Calculated properties

Q: What does DFT-r2SCAN give for a Ga atom (neighbours O at 1.90, 1.92, 1.97, 1.99 and 2.03 Å; nearest metal Ga at 2.85 Å; 4.62 Å from the defect) at interstitial H (charge 0; as unbonded H; nearest metals Ga at 2.2 Å, Ga at 2.9 Å, Ga at 3.0 Å, Ga at 3.1 Å and Ga at 3.1 Å) in In-Ga-O in the amorphous phase (In:Ga at. ratio 1:5) (remark: a learned potential made the glass; this method's Ga and In couplings were 30 to 70% too small in two measured radicals; the isotropic part lacks core polarization; this form is never the stable one in HSE06)?
A: The A_iso(⁶⁹Ga) is 9.2 MHz, the ⁶⁹Ga principal hyperfine coupling (smallest in magnitude) is 7.8 MHz, the ⁶⁹Ga hyperfine tensor eigenvalue of second-largest magnitude is 7.9 MHz and the largest-magnitude principal value of the ⁶⁹Ga hyperfine tensor is 12.0 MHz.

Q: What does LAK on r²SCAN geometries give for a Ga atom (neighbours O at 1.85, 1.90, 1.98 and 2.24 Å; nearest metal Ga at 3.00 Å; 1.95 Å from the defect) with the most spin in its sphere at an O vacancy (charge +1; the missing O was bonded to 3 Ga; nearest metals Ga at 1.7 Å, Ga at 2.0 Å, Ga at 2.3 Å, Ga at 3.3 Å and Ga at 3.3 Å) in amorphous-phase Ga₂O₃ (remark: not checked against measurements; a learned potential made the glass; the isotropic part lacks core polarization; this form is never the stable one in HSE06)?
A: The A_iso(⁶⁹Ga) is 1573 MHz, the ⁶⁹Ga principal hyperfine coupling (smallest in magnitude) is 1509 MHz, the ⁶⁹Ga hyperfine tensor eigenvalue of second-largest magnitude is 1512 MHz and the largest-magnitude principal value of the ⁶⁹Ga hyperfine tensor is 1699 MHz.

Task: estimate the DFT-r2SCAN result for a Ga atom (neighbours O at 1.87, 1.93, 1.97 and 2.01 Å; nearest metal Ga at 2.96 Å; 1.94 Å from the defect) with the most spin in its sphere at an O vacancy (charge +1; the missing O was bonded to 3 Ga; nearest metals Ga at 1.9 Å, Ga at 2.1 Å, Ga at 2.2 Å, Zn at 2.9 Å and Ga at 3.0 Å) in Ga-Zn-O in the amorphous phase (Ga:Zn at. ratio 5:1) (remark: not checked against measurements; a learned potential made the glass; it may ionize in a larger cell; this method's Ga and In couplings were 30 to 70% too small in two measured radicals; the isotropic part lacks core polarization; this form is never the stable one in HSE06).
Answer: A_iso(⁶⁹Ga) 1841 MHz, ⁶⁹Ga principal hyperfine coupling (smallest in magnitude) 1804 MHz, ⁶⁹Ga hyperfine tensor eigenvalue of second-largest magnitude 1805 MHz and largest-magnitude principal value of the ⁶⁹Ga hyperfine tensor 1912 MHz

Q: What does HSE06 on r²SCAN geometries give for a Ga atom (neighbours O at 1.84, 1.85, 1.88 and 1.90 Å; nearest metal Ga at 3.19 Å; 4.5 Å from the defect) at an O vacancy (charge +1; the missing O was bonded to 2 Ga and 1 Zn; nearest metals Ga at 1.5 Å, Zn at 2.3 Å, Ga at 2.4 Å, Ga at 3.0 Å and Ga at 3.1 Å) in amorphous Ga-Zn oxide (Ga:Zn = 2:1) (remark: not checked against measurements; a learned potential made the glass; this method's Ga and In couplings were 30 to 70% too small in two measured radicals; the isotropic part lacks core polarization; this form is never the stable one in HSE06)?
A: The A_iso(⁶⁹Ga) is 57.9 MHz, the ⁶⁹Ga principal hyperfine coupling (smallest in magnitude) is 55.0 MHz, the ⁶⁹Ga hyperfine tensor eigenvalue of second-largest magnitude is 55.3 MHz and the largest-magnitude principal value of the ⁶⁹Ga hyperfine tensor is 63.5 MHz.

Q: What does DFT-r2SCAN give for a Ga atom (neighbours O at 1.83, 1.85, 1.88 and 1.90 Å; nearest metal In at 3.02 Å; 4.47 Å from the defect) at an O vacancy (charge +1; the missing O was bonded to 2 In and 2 Ga; nearest metals In at 2.0 Å, Ga at 2.1 Å, Ga at 2.3 Å, In at 2.6 Å and Zn at 2.9 Å) in amorphous-phase InGaZnO₄ (remark: not checked against measurements; a learned potential made the glass; it may ionize in a larger cell; this method's Ga and In couplings were 30 to 70% too small in two measured radicals; the isotropic part lacks core polarization; this form is never the stable one in HSE06)?
A: The A_iso(⁶⁹Ga) is 167 MHz, the ⁶⁹Ga principal hyperfine coupling (smallest in magnitude) is 161 MHz, the ⁶⁹Ga hyperfine tensor eigenvalue of second-largest magnitude is 162 MHz and the largest-magnitude principal value of the ⁶⁹Ga hyperfine tensor is 179 MHz.

Task: estimate the DFT-r2SCAN result for a Ga atom (neighbours O at 1.82, 1.82 and 1.86 Å; nearest metal Zn at 2.93 Å; 1.79 Å from the defect) at an O vacancy (charge +1; the missing O was bonded to 1 In and 2 Ga; nearest metals Ga at 1.8 Å, Ga at 1.9 Å, In at 2.7 Å, Zn at 3.4 Å and In at 3.5 Å) in amorphous phase of In-Ga-Zn-O with 1:3:2 cation stoichiometry (remark: not checked against measurements; a learned potential made the glass; this method's Ga and In couplings were 30 to 70% too small in two measured radicals; the isotropic part lacks core polarization; this form is never the stable one in HSE06).
Answer: A_iso(⁶⁹Ga) 815 MHz, ⁶⁹Ga principal hyperfine coupling (smallest in magnitude) 765 MHz, ⁶⁹Ga hyperfine tensor eigenvalue of second-largest magnitude 769 MHz and largest-magnitude principal value of the ⁶⁹Ga hyperfine tensor 909 MHz

Task: estimate the DFT-r2SCAN result for a Ga atom (neighbours O at 1.81, 1.86, 1.87 and 1.91 Å; nearest metal Ga at 3.05 Å; 4.68 Å from the defect) at an O vacancy (charge +1; the missing O was bonded to 1 Ga and 3 Zn; nearest metals Ga at 1.8 Å, Zn at 2.1 Å, Zn at 2.7 Å, Ga at 2.8 Å and Zn at 3.1 Å) in Ga-Zn-O in the amorphous phase (Ga:Zn at. ratio 1:1) (remark: not checked against measurements; a learned potential made the glass; this method's Ga and In couplings were 30 to 70% too small in two measured radicals; the isotropic part lacks core polarization; this form is never the stable one in HSE06).
Answer: A_iso(⁶⁹Ga) 51.8 MHz, ⁶⁹Ga principal hyperfine coupling (smallest in magnitude) 49.3 MHz, ⁶⁹Ga hyperfine tensor eigenvalue of second-largest magnitude 50.0 MHz and largest-magnitude principal value of the ⁶⁹Ga hyperfine tensor 56.1 MHz

Q: What does DFT-r2SCAN give for a Ga atom (neighbours O at 1.83, 1.86, 1.86 and 1.89 Å; nearest metal Zn at 2.91 Å; 5.05 Å from the defect) at an O vacancy (charge +1; the missing O was bonded to 4 Zn; nearest metals Zn at 1.8 Å, Zn at 2.3 Å, Zn at 2.5 Å, Zn at 2.7 Å and Zn at 3.1 Å) in Ga-Zn-O in the amorphous phase (Ga:Zn at. ratio 1:5) (remark: not checked against measurements; a learned potential made the glass; it may ionize in a larger cell; this method's Ga and In couplings were 30 to 70% too small in two measured radicals; the isotropic part lacks core polarization; this form is never the stable one in HSE06)?
A: The A_iso(⁶⁹Ga) is 92.6 MHz, the ⁶⁹Ga principal hyperfine coupling (smallest in magnitude) is 89.6 MHz, the ⁶⁹Ga hyperfine tensor eigenvalue of second-largest magnitude is 89.8 MHz and the largest-magnitude principal value of the ⁶⁹Ga hyperfine tensor is 98.5 MHz.